When a full inhibitor layer of butanoic acid (bound by nPrCOOH + OH* → C4H7O2* + H2O) on amorphous SiO2 with 4.1 OH per nm² (1.45 nm² cell, 3.4 molecules per nm²) is calculated with r2SCAN+rVV10 (remark: one patch of a glass that a learned potential made; the slab has a lower form), the highest occupied Kohn-Sham eigenvalue of the slab, measured from the vacuum level is -6.74 eV and the slab CBM position on the absolute (vacuum) energy scale is -1.71 eV.